a-In-Zn-O (cation ratio In:Zn = 2:1), In atom (bonded to 6 O; 2.78 Å from the defect) at interstitial H (charge +1; as a hydroxyl; nearest metals In at 2.5 Å, In at 2.6 Å, Zn at 2.7 Å, In at 2.8 Å and Zn at 2.9 Å) / DFT (r2SCAN) (remark: not checked against measurements; a learned potential made the glass; without the cell's charged background, about 0.2 eV higher per unit of positive charge; with the core hole its sign may differ) / In 1s binding energy shift without final-state effects, relative to the In average in the defect-free film 0.26 eV / In 1s binding energy shift in the initial-state approximation, relative to the same atom without the defect 0.17 eV
Al3Ti in I4/mmm, free-standing 1.58 nm diameter [100] nanowire, D022 structure, 48 atoms per repeat, as Al36Ti12, 300 K, current along the wire / RPBE on rescaled r2SCAN geometries (remark: not checked against measurements; functionals differ widely on its moments) / Sharvin conductance at a Fermi-level offset of -0.2 eV 8.97 G₀ / Sharvin conductance at a Fermi-level offset of -0.1 eV 9.41 G₀ / Sharvin conductance at a Fermi-level offset of +0.1 eV 9.26 G₀ / Sharvin conductance at a Fermi-level offset of +0.2 eV 9.00 G₀
wurtzite AlN in P63mc, Ga on Al's site next to Ti on Al's site, charge 0, spin 1/2, about C1 symmetry, nucleus: Al with 4 N at 1.88 to 1.90 Å, 3.0 Å from the atom with the most spin / DD-PBE0 on HSE06 geometries (remark: the sign means little, as η is near 1) / ²⁷Al quadrupolar coupling constant -2.07 MHz
amorphous In-Ga-Zn-O (In:Ga:Zn = 2:1:2), O atom (neighbours Ga at 1.90 Å (which has 4 O), Zn at 1.96 Å (4 O), Zn at 2.02 Å (4 O), In at 2.42 Å (5 O)), no defects, quench #7, broadening = 1 eV, energy calibrated to expt. ZnO peak / r2SCAN with half a core hole (remark: not checked against measurements; a learned potential made the glass) / O K-edge XAS peak cross-section (1st of 2 peaks) 0.95 Mb / O K-edge absorption cross section at the 2nd of 2 peaks 1.29 Mb
amorphous organosilica (SiCOH) with a quarter of its siloxane linkages replaced by Si-CH2-Si (represented by Si32C16O48H32), reaction Si-O + CH3OH → Si-OCH3 + H-O of one molecule with one Si-O bond, for cleavage of one 1.63 Å bond selected for a low transition-state energy, where the attacked Si has 4 O neighbors and the departing O has 2 Si neighbors, with an Si–O–Si angle of 134° / PBE0-D3(BJ) on r2SCAN+rVV10 geometries (remark: the same calculation in r2SCAN+rVV10 missed its lab check on reaction energies; the glass is a bond-switching model) / reaction energy relative to the gas-phase molecule and the pristine glass (negative = exothermic) -0.12 eV
a-In-Ga-O (cation ratio In:Ga = 1:2), O atom (neighbours Ga at 1.80 Å (which has 4 O), Ga at 1.90 Å (4 O), In at 2.20 Å (5 O); 2.41 Å from the defect) at interstitial H (charge -1; as H on metal; nearest metals Ga at 1.7 Å, In at 1.9 Å, In at 2.4 Å, Ga at 2.9 Å and Ga at 3.4 Å) / r2SCAN ΔSCF (remark: not checked against measurements; a learned potential made the glass; usually not the lowest form at this charge; without the cell's charged background, about 0.2 eV higher per unit of positive charge) / O 1s core-level shift (CLS) from the mean O binding energy in the pristine film -0.56 eV
Hf–O scission reaction between H3PO4 and a water-solvated hafnium silicate cluster (Hf(OSiH3)2(OH)-OSiH3), alternative path (not the lowest found) with the incoming ligand adding to the metal first, 3 extra explicit waters, 1 M etchant / LC-ωPBE-D3(BJ)/SMD//B3LYP-D4 (remark: this method missed its lab check; rough, as a constrained structure stands in for a saddle; the metal has fewer neighbors than in many solids, so may react far more easily than its film; the metal may hold too few waters; ωB97M-V's barriers on metals are below measured ones; forms with a further bridge, which can be much lower, were left out) / Gibbs free energy of activation ΔG‡ at 25 °C for the greatest climb from the reactants or any previously reached minimum 59.2 kJ mol⁻¹
bare (100) surface of TiN, band of the antisymmetric Hf-Cl stretch of Cl bonded to Hf and Ti (one mode per cell) at the reacting site after the step HfCl4 → HfCl3* + Cl*, supercell cross-section 1.2 nm² / rev-vdW-DF2 (remark: such values missed their lab check in r2SCAN+rVV10; the product may have lower forms) / harmonic frequency 345 cm^-1
orthorhombic-phase (100) Hf0.5Zr0.5O2 on top of a-SiO2, O atom (bonded to 2 Si at 1.69 to 1.74 Å, 1 Hf at 2.58 Å and 1 Zr at 2.61 Å; 3.3 Å from the defect's centre; 0.3 Å into the amorphous SiO2 from the interface) at an O vacancy with added Cl (charge +3; 0.5 Å into the amorphous SiO2 from the interface) in a stack / PBEsol ΔSCF on HSE06 geometries (remark: atoms' shifts narrowly missed their lab check; one small model of the interface; the alloy is an ordered stand-in; includes this model's interface dipole) / O 1s core-level shift from the average line within undefected orthorhombic-phase Hf0.5Zr0.5O2 2.94 eV / initial-state ΔEB of O 1s relative to the mean line in orthorhombic Hf0.5Zr0.5O2 without the defect 2.08 eV / final-state term of ΔEB(O 1s) relative to the mean EB inside defect-free orthorhombic Hf0.5Zr0.5O2 0.86 eV
diffusion of the pair of substitutional Mg and a vacancy on Si sites along the (114)[1-10] symmetric tilt grain boundary in C11b MoSi2 / DFT (r2SCAN) (remark: not checked against measurements; may be too low, as the bulk's cell is small) / migration barrier in the easiest direction minus the bulk's, plus the segregation energy -2.52 eV
cubic Sc2O3, Ru_Sc, substitutional site 8a, coordination number 6 with O ligands, mean bond length at the site 2.12 Å / DFT (r2SCAN) (remark: the spin is unsure) / number of unpaired electrons per defect of charge -4 1 / on-site magnetic moment of Ru in the +4 charge state, integrated over the PAW sphere 1.09 Bohr magnetons / on-site magnetic moment of Ru in the +3 charge state, integrated over the PAW sphere 1.56 Bohr magnetons / on-site magnetic moment of Ru in the +2 charge state, integrated over the PAW sphere 2.15 Bohr magnetons / on-site magnetic moment of Ru in the +1 charge state, integrated over the PAW sphere 1.61 Bohr magnetons / on-site magnetic moment of Ru in the 0 charge state, integrated over the PAW sphere 0.87 Bohr magnetons
oxygen vacancy near the a-HfO2/a-SiO2 interface, 5.5 Å into the a-HfO2 from interface 1 / TASK (remark: one site in one model; a lower structure may be missing; the same calculation in HSE06 missed its lab check) / thermodynamic transition level ε(+2/+1) relative to the valence band maximum of amorphous HfO2 3.23 eV
missing oxygen atom in amorphous Sn-Zn oxide with an Sn-to-Zn atomic ratio of 1:2, averaged across sites / r2SCAN + transition-state theory (remark: a learned potential made the glass; not checked against measurements) / common logarithm of the vacancy jump frequency in s⁻¹ over the lowest barrier, charge state +2, at 100 °C 6.4 / common logarithm of the vacancy jump frequency in s⁻¹ over the lowest barrier, charge state +2, at 250 °C 8.3 / common logarithm of the vacancy jump frequency in s⁻¹ over the lowest barrier, charge state +2, at 400 °C 9.3
the reaction HCOOH* → HCOO* + H* on Ru(0001) precovered with 1.3 dmpd per nm², 1.59 nm² cell, dmpd: 2,4-dimethylpentadienyl / RPBE//rev-vdW-DF2 (remark: any barrier to entering the layer is left out) / apparent activation energy relative to the gas-phase reactant 0.16 eV
antipolar Pbca-HfO2 with 12.5% of the host cations replaced by praseodymium and 3.12% of the oxygen sites left vacant to compensate, unstressed, disorder represented by a single Hf28Pr4O62 quasirandom cell / r2SCAN+rVV10 / average Bader charge per Pr atom 2.22 e / average Bader charge per Hf atom 2.72 e / average Bader charge per O atom -1.37 e
a-In-Ga-O (cation ratio In:Ga = 1:1), Ga atom (bonded to 4 O; 3.26 Å from the defect) at an O vacancy (charge 0; the missing O was bonded to 1 In and 2 Ga; nearest metals Ga at 1.5 Å, In at 1.6 Å, Ga at 2.6 Å, Ga at 3.3 Å and In at 3.4 Å) / HSE06 on r2SCAN geometries (remark: such values missed their lab check; a learned potential made the glass) / NQCC C_Q for Ga-71 16.7 MHz
monoclinic ZrO2 in P21/c, Si on Zr's site next to interstitial O, charge -1, spin 1/2, about C1 symmetry, nucleus: O with 1 Si at 1.63 Å and 1 Zr at 2.26 Å, part of the defect and with the most spin / PBEsol on HSE06 geometries (remark: this charge is never the stable one) / ¹⁷O hyperfine coupling (Axx + Ayy + Azz)/3 -65.3 MHz / anisotropic ¹⁷O hyperfine coupling constant b (A∥ = a + 2b) -71.7 MHz / ¹⁷O nuclear quadrupole coupling e²Qq/h -5.59 MHz / local spin population from Voronoi analysis 0.438 electrons
α-cristobalite SiO2(101) surface with 4.9 single silanol groups per nm², band of the Si-O stretch of OH bonded to Si (mixed with the motion of the slab's own bonds; bend of OH bonded to Si; 6 modes per cell) at the reacting site after the step O-SiMe3* + WF6 → O-WF5* + SiMe3F (earlier: SiMe3(NMe2) binds at O-H and loses NMe2 as HNMe2), supercell cross-section 1.6 nm² / r2SCAN+rVV10 (remark: such values missed their lab check in r2SCAN+rVV10; the product may have lower forms) / harmonic frequency ω of the band's lowest-frequency mode 946 cm^-1 / harmonic vibrational frequency of the band's highest mode 990 cm^-1
antipolar Pbca phase of ZrO2 with 12.5% of the cations replaced by Y, another 6.25% by Ge and 3.12% of the O atoms removed for charge compensation, unstressed, disorder represented by a single Zr26Y4Ge2O62 quasirandom cell / r2SCAN+rVV10 (remark: not checked against measurements) / shortest lattice parameter of the pseudocubic cell 5.087 angstrom / intermediate pseudocubic lattice parameter 5.115 angstrom / maximum pseudocubic lattice parameter 5.249 angstrom
4H-SiC in P63mc, As on Si's site next to Be on Si's site, 4H polytype, charge -1, on the Si site with 4 C at 1.89 to 1.90 Å, atom: C with 2 Si at 1.86 Å, 1 As at 1.88 Å and 1 Be at 1.91 Å, 1.9 Å from the defect / HSE06 ΔSCF on r2SCAN geometries (remark: such values missed their lab check) / carbon 1s core-electron binding energy minus its value at the same site in the defect-free lattice -0.52 eV / C 1s core-level shift with respect to the site-averaged pristine bulk value -0.49 eV
unpassivated (10-10) face of wurtzite ZnO, ordered monolayer of the carboxylic acid C12H22O2 (R-COOH → RCOO* + H*, R = undec-10-enyl, H* on a surface anion), areal density 4.47 nm⁻², 3-molecule supercell / optB88-vdW on rev-vdW-DF2 geometries (remark: this kind of calculation missed its lab check; such changes were mostly too negative) / work function shift ΔΦ on coating (vacuum-level step, excluding band bending) -0.33 eV
amorphous In-Zn oxide (In:Zn = 1:2), 24 In atoms, defect-free, quenched sample 4 / LAK on r2SCAN geometries (remark: such values missed their lab check, which had only other elements; a learned potential made the glass) / average magnitude of the ¹¹⁵In quadrupole coupling constant C_Q over all In atoms 180 MHz / magnitude of the ¹¹⁵In quadrupole coupling constant C_Q averaged over the 14 atoms with 5 O nearest neighbors 169 MHz / magnitude of the ¹¹⁵In quadrupole coupling constant C_Q averaged over the 10 atoms with 6 O nearest neighbors 195 MHz
aluminum (110) (clean starting surface, added bromine coverage 8.9 nm⁻²), recoil ejection of AlBr2 from the surface, 0.90 nm² cell, 0 K, one simulation of a 2.983 eV kick along the outward normal to the whole AlBr2 unit, which is anchored by 2 Al-Br bonds and whose Al sits 1.16 Å below the top atom / r2SCAN molecular dynamics / AlBr3 exit angle relative to the normal as it clears the surface 26 deg / E_trans,∥(AlBr3) on clearing the surface 0.03 eV / ro-vibrational KE of AlBr3 upon detachment from the surface 0.51 eV / Ek(slab) when the AlBr3 gets clear of the surface 0.80 eV / Δr_max of the slab atoms as the ejected AlBr3 comes clear 0.64 angstrom
slab model of the monoclinic Hf0.5Zr0.5O2 (001) surface (P21/c, free-standing, 6 cation layers), planes occupied alternately by Hf and Zr, each termination modified by 1 × (2 N instead of 3 O) in a 27 Å² cell / r2SCAN+rVV10 (remark: not checked against measurements) / surface stress along the 5.11 Å cell edge (tensile positive) -0.22 N/m / surface stress perpendicular to the 5.11 Å cell edge (tensile positive) 5.09 N/m / unsigned shear surface stress along the cell's 5.11 Å side 4.52 N/m